First-principles data

Within r²SCAN, a missing magnesium atom (VMg) in rocksalt magnesia (net spin moment: 3 μB for charge +1, 2 μB for charge 0) (remark: one charge would lose its carrier to a band; depends on the cell's size; such values missed their lab check) is found to have a relaxation energy (charge +1, from the geometry of charge 0) of 0.44 eV, a Huang Rhys factor (charge +1, from the geometry of charge 0) of 5.2, an effective phonon energy (charge +1, along the +1/0 configuration coordinate) of 38 meV, a relaxation energy (charge 0, from the geometry of charge +1) of 0.45 eV, a Huang Rhys factor (charge 0, from the geometry of charge +1) of 5.3 and an effective phonon energy (charge 0, along the +1/0 configuration coordinate) of 46 meV.
Within HSE06//r²SCAN+rVV10, the removal of one surface atom as GaBr(g) on initially bare GaAs(110), after adsorbing 1.5 Br per nm² (1.35 nm² cell) (remark: not checked against measurements; an upper bound) is found to have a removal energy (at the easiest site found, with any ligands taken from the surface) of 2.22 eV.
Within HISS, an O vacancy with added NH near the interface of amorphous Al2O3 on monolayer MoS2 (1.5 Å into the amorphous Al2O3 from interface 1) (remark: one site in one model; the same calculation in HSE06 missed its lab check) is found to have a transition level above valence band of monolayer MoS2 (+1/0) of 0.37 eV.
Within G0W0@ωB97X-D3(BJ)//ωB97X-D3(BJ), gaseous LaCl2(NEt2) (name: dichloro(diethylamido)lanthanum) (remark: not checked against measurements) is found to have a binding energy of occupied level 19 (counted from the highest, with levels of like energy grouped) of 23.1 eV, a binding energy of occupied level 20 (counted from the highest, with levels of like energy grouped) of 24.7 eV, a binding energy of occupied level 21 (counted from the highest, with levels of like energy grouped) of 25.8 eV, a binding energy of occupied level 22 (counted from the highest, with levels of like energy grouped) of 26.3 eV, a binding energy of occupied level 23 (counted from the highest, with levels of like energy grouped) of 26.6 eV and a binding energy of occupied level 24 (counted from the highest, with levels of like energy grouped) of 27.9 eV.
gaseous Pd(OH)(Me-amd) (name: (N,N'-dimethylacetamidinato)(hydroxo)palladium) was studied in binary-encounter-Bethe (BEB) theory on G0W0 levels//ωB97X-D3(BJ) (remark: not checked against measurements), where its electron-impact ionization rate coefficient (Maxwellian electrons, kT = 2 eV) equals 9.9e-16 m³/s, its electron-impact ionization rate coefficient (Maxwellian electrons, kT = 3 eV) equals 6.5e-15 m³/s, its electron-impact ionization rate coefficient (Maxwellian electrons, kT = 5 eV) equals 3.7e-14 m³/s and its electron-impact ionization rate coefficient (Maxwellian electrons, kT = 10 eV) equals 1.8e-13 m³/s.
A surface Hf atom (bonded to 6 O, and to Cl of the adsorbate; 4.0 Å below the adsorbate-free surface's top heavy atom) beside intact adsorbed Cl2 on amorphous HfO2 with 6.7 F atoms/nm² (surface concentration Γ = 0.84 nm⁻²) was studied in PBEsol ΔSCF on r²SCAN+rVV10 geometries (remark: its lab check passed, but had no case like this; one small patch, and a learned potential made the glass; the surface is metastable, as it has a lower form; its calibration, in a metal, may not carry over; less sure for a transition metal in a compound), where its core-level Hf 4f7/2 binding energy (from the vacuum level of the adsorbate-free surface, calibrated to one measured line) equals 21.55 eV.
Within DD-PBE0 on HSE06 geometries, substitutional hafnium on the aluminum site neighboring substitutional nitrogen on the oxygen site (HfAl–NO) in α-aluminum oxide (charge -1, spin 1/2, about C1 symmetry, nucleus: N with 3 Al at 1.82 to 1.92 Å and 1 Hf at 2.05 Å, part of the defect, 2.05 Å from the atom with the most spin) is found to have an isotropic ¹⁴N hyperfine coupling a of -1.17 MHz, an axial ¹⁴N hyperfine coupling b (A∥ = a + 2b) of 0.31 MHz, a quadrupole coupling eQVzz/h of ¹⁴N of -1.33 MHz and a net spin on the atom (in its Voronoi cell) of 0.000 electrons.
gaseous NMe2Pr (name: N,N-dimethylpropylamine) was studied in binary-encounter-Bethe (BEB) theory on G0W0 levels//ωB97X-D3(BJ) (remark: not checked against measurements), where its electron energy at the peak of the ionization cross section equals 74 eV.
Substitutional calcium on the yttrium site neighboring substitutional hafnium on the yttrium site (CaY–HfY) in bixbyite yttria (charge +1, spin 1/2, on the Y site with 6 O at a mean 2.28 Å and the Y site with 6 O at a mean 2.28 Å, about C1 symmetry, nucleus: O with 4 Y at 2.25 to 2.33 Å, 2.85 Å from the atom with the most spin) was studied in r²SCAN on HSE06 geometries (remark: in a test radical the isotropic part was over 25% off the all-electron value), where its isotropic ¹⁷O hyperfine coupling a equals -10.8 MHz and its axial ¹⁷O hyperfine coupling b (A∥ = a + 2b) equals -13.4 MHz.
Within LC-ωPBE-D3(BJ)/SMD//B3LYP-D4, the aqueous cleavage of the Si-Si bond of SiF3-SiH2CH3 (a cluster model of carbon-doped silicon) by F⁻ (3 additional explicit water molecules, 1 M etchant, associative mechanism) (remark: this method missed its lab check) is found to have a Gibbs energy of the first intermediate relative to the separated reactants (adduct, 25 °C) of -10.7 kJ/mol, a Gibbs energy of the second transition state relative to the separated reactants (Si-O forms, 25 °C) of 17.0 kJ/mol, a Gibbs energy of the second intermediate relative to the separated reactants (adduct, 25 °C) of 11.4 kJ/mol, a Gibbs energy of the third transition state relative to the separated reactants (Si-Si breaks and H transfer, 25 °C) of 99.1 kJ/mol and a Gibbs energy of the product complex relative to the separated reactants (25 °C) of -117.2 kJ/mol.
Within r²SCAN, an In atom (bonded to 6 O; 2.75 Å from the defect) at interstitial H (charge +1; as a hydroxyl; nearest metals Zn at 2.4 Å, Ga at 2.6 Å, Zn at 2.6 Å, Zn at 2.7 Å and In at 2.8 Å) in amorphous In-Ga-Zn-O (In:Ga:Zn = 5:1:6) (remark: not checked against measurements; a learned potential made the glass; without the cell's charged background, about 0.2 eV higher per unit of positive charge; with the core hole its sign may differ) is found to have an initial-state In 1s binding-energy shift (relative to its element's mean in the defect-free film) of 0.58 eV and an initial-state In 1s binding-energy shift (relative to the same atom without the defect) of 0.24 eV.
Rh(CH2CHCH2)(CO)2 adsorbed on Rh(100) was studied in rev-vdW-DF2 (remark: this method missed its lab check on binding energies), where its harmonic free energy of adsorption at 10 Pa (200 °C) equals -2.32 eV, its harmonic free energy of adsorption at 10 Pa (300 °C) equals -2.01 eV and its harmonic free energy of adsorption at 10 Pa (400 °C) equals -1.71 eV.
Within r²SCAN+rVV10, a gain peak (mostly the Si-O stretch of O bonded to Al and Si) in the infrared difference spectrum (after less before, reacting groups only, field normal to the surface, 20 cm-1 line width) of the step Al-O-H* + Hf(NMe2)4 → Al-O-Hf(NMe2)3* + HNMe2 (earlier: AlMe3 monomer binds at O-H and loses Me as CH4, then H2O replaces the grafted group's Me with OH, releasing CH4 (twice)) on hydroxylated α-cristobalite SiO2(101) (single silanols, 4.9 OH/nm²) (computational cell 1.6 nm² in area) (remark: such values missed their lab check in r2SCAN+rVV10; the product may have lower forms) is found to have a harmonic wavenumber of 1106 cm-1.
cobalt occupying ruthenium sites at a Σ7 (321)/[-111] symmetrical tilt boundary in RuAl with the CsCl structure (solute concentration per unit boundary area: 1.0 nm⁻²) was studied in r²SCAN, where its shortest Co-Al distance equals 2.45 Å, its shortest Co-Ru distance equals 2.58 Å, its Bader charge of the Co solute equals -1.30 e and its expansion normal to the boundary, relative to the clean one equals -0.04 Å.
Within r²SCAN on HSE06 geometries, substitutional magnesium on the zirconium site neighboring a hydrogen interstitial (Mg_{Zr}–H_{i}) in monoclinic zirconium dioxide (charge 0, spin 1/2, about C1 symmetry, nucleus: O with 1 Mg at 2.12 Å and 3 Zr at 2.15 to 2.26 Å, 2.61 Å from the atom with the most spin) (remark: this charge is never the stable one; in a test radical the isotropic part was over 25% off the all-electron value) is found to have an isotropic ¹⁷O hyperfine coupling a of -6.33 MHz and an axial ¹⁷O hyperfine coupling b (A∥ = a + 2b) of -6.24 MHz.
Within rev-vdW-DF2, an ordered monolayer of the thiol C12H26S (R-SH → RS* + H*, R = dodecyl, H* on a surface anion) on clean RuO2(110) surface (areal density 5.1 nm⁻², 2-molecule supercell) (remark: this kind of calculation missed its lab check; r2SCAN+rVV10's magnetism here may be an artefact; a packing that reacted further is lower, so the layer may not last; without spin, though the layer may be magnetic) is found to have a monolayer thickness (from the uncoated surface's top atom to the molecules', not counting H) of 16.1 Å.